compound	method	result
film of Pm3̄m VTc(110) on P6₃/mmc AgAlO₂(101̄0)	r²SCAN+rVV10	minimum interfacial distance 1.99 Å; potential step due to the interface dipole 0.865 eV
film of Immm Nb₃B₄(001) on Pnnm FeP₂(010)	r²SCAN+rVV10	minimum interfacial distance 2.44 Å; potential step due to the interface dipole -1.30 eV
Fm-3m LaTe(100) on Pnma PbCl2(100)	r²SCAN+rVV10	minimum interfacial distance 2.85 Å; potential step due to the interface dipole -1.50 eV
film of Pm3̄m Sc₃InN(110) on R3̄m RbDyO₂(101̄4)	r²SCAN+rVV10	minimum interfacial distance 2.02 Å; potential step due to the interface dipole 2.47 eV
film of Fm3̄m NbN(100) on I4̄2d AgGaSe₂(101)	r²SCAN+rVV10	minimum interfacial distance 2.73 Å; potential step due to the interface dipole -2.26 eV
P63/mmc Cr2AlC(0001) on P41212 TeO2(110), fit 2	r²SCAN+rVV10	minimum interfacial distance 1.78 Å; potential step due to the interface dipole 0.655 eV
film of P6̄m2 TaN(101̄0) on Amm2 BaTiO₃(100)	r²SCAN+rVV10	minimum interfacial distance 2.01 Å; potential step due to the interface dipole 0.793 eV
film of P6₃/mmc Ti₂AlC(0001) on P4/nmm Bi₂OS₂(001)	r²SCAN+rVV10	minimum interfacial distance 2.34 Å; potential step due to the interface dipole 0.632 eV
film of F4̄3m ZnTe(100) on F4̄3m SiC(100), fit 2	r²SCAN+rVV10	minimum interfacial distance 1.90 Å
film of R3̄m PdCoO₂(0001) on P4₂/mnm SnO₂(101)	r²SCAN+rVV10	minimum interfacial distance 1.98 Å; potential step due to the interface dipole -1.97 eV
film of P6/mmm SrAg₅(101̄0) on C2/c SrSiO₃(111̄)	r²SCAN+rVV10	minimum interfacial distance 2.25 Å; potential step due to the interface dipole 0.407 eV
P63/mmc Be(0001) on Cmc21 Si2N2O(010)	r²SCAN+rVV10	minimum interfacial distance 1.71 Å; potential step due to the interface dipole 0.655 eV